First-principles data

formula	symmetry	functional	result
Th<sub>3</sub>Al<sub>2</sub>	P4/mbm	DFT (r2SCAN)	plasma frequency 3.79 eV; rms Fermi velocity 3.40 ×10⁵ m/s; resistivity times mean free path 13.1 ×10⁻¹⁶ Ω m²; lowest plasma frequency 2.63 eV; highest plasma frequency 5.41 eV; resistivity times mean free path along best axis 7.00 ×10⁻¹⁶ Ω m²
SrMnAl<sub>4</sub>	Pmma	DFT (r2SCAN)	plasma frequency 3.09 eV; rms Fermi velocity 4.46 ×10⁵ m/s; resistivity times mean free path 26.2 ×10⁻¹⁶ Ω m²; lowest plasma frequency 2.86 eV; highest plasma frequency 3.23 eV; resistivity times mean free path along best axis 24.1 ×10⁻¹⁶ Ω m²
Y12Ni6P	Im-3	DFT (r2SCAN)	plasma frequency 1.56 eV; rms Fermi velocity 1.41 ×10⁵ m/s; resistivity times mean free path 31.0 ×10⁻¹⁶ Ω m²
Pd<sub>2</sub>Pt<sub>3</sub>Cu<sub>2</sub>	C2/m	DFT (r2SCAN)	plasma frequency 4.41 eV; rms Fermi velocity 3.14 ×10⁵ m/s; resistivity times mean free path 9.04 ×10⁻¹⁶ Ω m²; lowest plasma frequency 3.41 eV; highest plasma frequency 5.68 eV; resistivity times mean free path along best axis 5.73 ×10⁻¹⁶ Ω m²
YbIrIn<sub>5</sub>	P4/mmm	DFT (r2SCAN)	plasma frequency 4.40 eV; rms Fermi velocity 6.78 ×10⁵ m/s; resistivity times mean free path 18.0 ×10⁻¹⁶ Ω m²; lowest plasma frequency 3.98 eV; highest plasma frequency 4.60 eV; resistivity times mean free path along best axis 16.5 ×10⁻¹⁶ Ω m²
La3Ru4Si12	Cmce	DFT (r2SCAN)	plasma frequency 1.68 eV; rms Fermi velocity 2.78 ×10⁵ m/s; resistivity times mean free path 50.9 ×10⁻¹⁶ Ω m²; lowest plasma frequency 1.55 eV; highest plasma frequency 1.76 eV; resistivity times mean free path along best axis 46.3 ×10⁻¹⁶ Ω m²
ThAsS	P4/nmm	DFT (r2SCAN)	plasma frequency 5.21 eV; rms Fermi velocity 8.58 ×10⁵ m/s; resistivity times mean free path 16.9 ×10⁻¹⁶ Ω m²; lowest plasma frequency 1.52 eV; highest plasma frequency 6.29 eV; resistivity times mean free path along best axis 12.0 ×10⁻¹⁶ Ω m²
Mg6In12Sn	R-3m	DFT (r2SCAN)	plasma frequency 5.10 eV; rms Fermi velocity 7.62 ×10⁵ m/s; resistivity times mean free path 15.2 ×10⁻¹⁶ Ω m²; lowest plasma frequency 4.90 eV; highest plasma frequency 5.20 eV; resistivity times mean free path along best axis 14.9 ×10⁻¹⁶ Ω m²
Y<sub>3</sub>Ni<sub>4</sub>Cu<sub>2</sub>	C2/m	DFT (r2SCAN)	plasma frequency 3.14 eV; rms Fermi velocity 3.32 ×10⁵ m/s; resistivity times mean free path 17.8 ×10⁻¹⁶ Ω m²; lowest plasma frequency 2.35 eV; highest plasma frequency 3.86 eV; resistivity times mean free path along best axis 12.9 ×10⁻¹⁶ Ω m²
ZrRhCu	Imm2	DFT (r2SCAN)	plasma frequency 4.08 eV; rms Fermi velocity 5.15 ×10⁵ m/s; resistivity times mean free path 16.0 ×10⁻¹⁶ Ω m²; lowest plasma frequency 3.45 eV; highest plasma frequency 5.09 eV; resistivity times mean free path along best axis 9.93 ×10⁻¹⁶ Ω m²
La<sub>2</sub>TiPt<sub>4</sub>Ge<sub>3</sub>	P-4m2	DFT (r2SCAN)	plasma frequency 2.84 eV; rms Fermi velocity 3.12 ×10⁵ m/s; resistivity times mean free path 21.6 ×10⁻¹⁶ Ω m²; lowest plasma frequency 1.38 eV; highest plasma frequency 3.34 eV; resistivity times mean free path along best axis 15.9 ×10⁻¹⁶ Ω m²
Ce<sub>3</sub>PuO<sub>7</sub>	Cmcm	r²SCAN+U	plasma frequency 0.32 eV; rms Fermi velocity 0.21 ×10⁵ m/s; resistivity times mean free path 114 ×10⁻¹⁶ Ω m²; lowest plasma frequency 0.21 eV; highest plasma frequency 0.44 eV; resistivity times mean free path along best axis 57.7 ×10⁻¹⁶ Ω m²
CaGa<sub>4</sub>Al<sub>2</sub>	Cmcm	DFT (r2SCAN)	plasma frequency 4.61 eV; rms Fermi velocity 7.35 ×10⁵ m/s; resistivity times mean free path 18.7 ×10⁻¹⁶ Ω m²; lowest plasma frequency 2.62 eV; highest plasma frequency 5.61 eV; resistivity times mean free path along best axis 13.6 ×10⁻¹⁶ Ω m²
FeRh<sub>2</sub>Al<sub>8</sub>	Immm	DFT (r2SCAN)	plasma frequency 3.06 eV; rms Fermi velocity 5.53 ×10⁵ m/s; resistivity times mean free path 31.5 ×10⁻¹⁶ Ω m²; lowest plasma frequency 2.42 eV; highest plasma frequency 4.02 eV; resistivity times mean free path along best axis 19.9 ×10⁻¹⁶ Ω m²
HfZr4N6	Cmcm	DFT (r2SCAN)	plasma frequency 3.38 eV; rms Fermi velocity 4.70 ×10⁵ m/s; resistivity times mean free path 22.2 ×10⁻¹⁶ Ω m²; lowest plasma frequency 2.18 eV; highest plasma frequency 4.63 eV; resistivity times mean free path along best axis 12.9 ×10⁻¹⁶ Ω m²
ZrRh<sub>6</sub>Ge<sub>4</sub>	P-6m2	DFT (r2SCAN)	plasma frequency 3.09 eV; rms Fermi velocity 3.91 ×10⁵ m/s; resistivity times mean free path 21.7 ×10⁻¹⁶ Ω m²; lowest plasma frequency 2.75 eV; highest plasma frequency 3.68 eV; resistivity times mean free path along best axis 17.4 ×10⁻¹⁶ Ω m²
Mo<sub>2</sub>Ga<sub>2</sub>Al<sub>7</sub>	C2/m	DFT (r2SCAN)	plasma frequency 3.17 eV; rms Fermi velocity 5.03 ×10⁵ m/s; resistivity times mean free path 27.6 ×10⁻¹⁶ Ω m²; lowest plasma frequency 1.87 eV; highest plasma frequency 3.98 eV; resistivity times mean free path along best axis 18.8 ×10⁻¹⁶ Ω m²
TiNbAlC	P-6m2	DFT (r2SCAN)	plasma frequency 3.20 eV; rms Fermi velocity 4.21 ×10⁵ m/s; resistivity times mean free path 21.9 ×10⁻¹⁶ Ω m²; lowest plasma frequency 2.52 eV; highest plasma frequency 3.49 eV; resistivity times mean free path along best axis 20.4 ×10⁻¹⁶ Ω m²
TiV2Ga	Cmcm	DFT (r2SCAN)	plasma frequency 2.68 eV; rms Fermi velocity 2.03 ×10⁵ m/s; resistivity times mean free path 15.1 ×10⁻¹⁶ Ω m²; lowest plasma frequency 1.89 eV; highest plasma frequency 3.47 eV; resistivity times mean free path along best axis 9.61 ×10⁻¹⁶ Ω m²
CaMgAu<sub>4</sub>	P6/mmm	DFT (r2SCAN)	plasma frequency 6.97 eV; rms Fermi velocity 10.9 ×10⁵ m/s; resistivity times mean free path 11.3 ×10⁻¹⁶ Ω m²; lowest plasma frequency 5.25 eV; highest plasma frequency 7.68 eV; resistivity times mean free path along best axis 9.12 ×10⁻¹⁶ Ω m²
AgRuO<sub>3</sub>	Pmmm	DFT (r2SCAN)	plasma frequency 2.92 eV; rms Fermi velocity 2.90 ×10⁵ m/s; resistivity times mean free path 17.8 ×10⁻¹⁶ Ω m²; lowest plasma frequency 2.63 eV; highest plasma frequency 3.41 eV; resistivity times mean free path along best axis 15.1 ×10⁻¹⁶ Ω m²
La3Rh4Sn4	Immm	DFT (r2SCAN)	plasma frequency 3.42 eV; rms Fermi velocity 4.98 ×10⁵ m/s; resistivity times mean free path 21.7 ×10⁻¹⁶ Ω m²; lowest plasma frequency 2.96 eV; highest plasma frequency 3.97 eV; resistivity times mean free path along best axis 16.6 ×10⁻¹⁶ Ω m²
In3Bi2	C2/c	r²SCAN+rVV10	plasma frequency 4.14 eV; rms Fermi velocity 7.14 ×10⁵ m/s; resistivity times mean free path 22.4 ×10⁻¹⁶ Ω m²; lowest plasma frequency 3.40 eV; highest plasma frequency 5.06 eV; resistivity times mean free path along best axis 15.5 ×10⁻¹⁶ Ω m²
Ce<sub>6</sub>Mg<sub>23</sub>Si	Fm-3m	DFT (r2SCAN)	plasma frequency 1.98 eV; rms Fermi velocity 2.44 ×10⁵ m/s; resistivity times mean free path 35.1 ×10⁻¹⁶ Ω m²; spin polarisation of current 6 %
W<sub>2</sub>CoRh<sub>5</sub>	Amm2	DFT (r2SCAN)	plasma frequency 3.62 eV; rms Fermi velocity 3.84 ×10⁵ m/s; resistivity times mean free path 16.5 ×10⁻¹⁶ Ω m²; lowest plasma frequency 3.05 eV; highest plasma frequency 4.00 eV; resistivity times mean free path along best axis 13.9 ×10⁻¹⁶ Ω m²
MgRh<sub>2</sub>PdB	P4/mmm	DFT (r2SCAN)	plasma frequency 3.58 eV; rms Fermi velocity 3.29 ×10⁵ m/s; resistivity times mean free path 14.1 ×10⁻¹⁶ Ω m²; lowest plasma frequency 3.57 eV; highest plasma frequency 3.58 eV; resistivity times mean free path along best axis 13.7 ×10⁻¹⁶ Ω m²
La<sub>5</sub>CoIrAu<sub>2</sub>	Cmc2<sub>1</sub>	DFT (r2SCAN)	plasma frequency 1.93 eV; rms Fermi velocity 2.29 ×10⁵ m/s; resistivity times mean free path 32.5 ×10⁻¹⁶ Ω m²; lowest plasma frequency 1.29 eV; highest plasma frequency 2.44 eV; resistivity times mean free path along best axis 20.7 ×10⁻¹⁶ Ω m²
NbPdP2	Pnma	DFT (r2SCAN)	plasma frequency 3.14 eV; rms Fermi velocity 5.06 ×10⁵ m/s; resistivity times mean free path 26.2 ×10⁻¹⁶ Ω m²; lowest plasma frequency 2.56 eV; highest plasma frequency 3.39 eV; resistivity times mean free path along best axis 21.8 ×10⁻¹⁶ Ω m²
La<sub>7</sub>Pt<sub>2</sub>Te<sub>2</sub>	Imm2	DFT (r2SCAN)	plasma frequency 1.88 eV; rms Fermi velocity 2.22 ×10⁵ m/s; resistivity times mean free path 33.7 ×10⁻¹⁶ Ω m²; lowest plasma frequency 1.34 eV; highest plasma frequency 2.55 eV; resistivity times mean free path along best axis 19.9 ×10⁻¹⁶ Ω m²
CaPd<sub>8</sub>Cu<sub>4</sub>	I4/mmm	DFT (r2SCAN)	plasma frequency 3.68 eV; rms Fermi velocity 3.45 ×10⁵ m/s; resistivity times mean free path 14.8 ×10⁻¹⁶ Ω m²; lowest plasma frequency 3.64 eV; highest plasma frequency 3.76 eV; resistivity times mean free path along best axis 13.4 ×10⁻¹⁶ Ω m²
ScRu<sub>2</sub>Ga	P4/mmm	DFT (r2SCAN)	plasma frequency 5.66 eV; rms Fermi velocity 4.80 ×10⁵ m/s; resistivity times mean free path 8.13 ×10⁻¹⁶ Ω m²; lowest plasma frequency 5.61 eV; highest plasma frequency 5.75 eV; resistivity times mean free path along best axis 8.07 ×10⁻¹⁶ Ω m²
Ba2Pd3P	Pmm2	DFT (r2SCAN)	plasma frequency 3.12 eV; rms Fermi velocity 4.61 ×10⁵ m/s; resistivity times mean free path 26.0 ×10⁻¹⁶ Ω m²; lowest plasma frequency 1.12 eV; highest plasma frequency 3.90 eV; resistivity times mean free path along best axis 16.6 ×10⁻¹⁶ Ω m²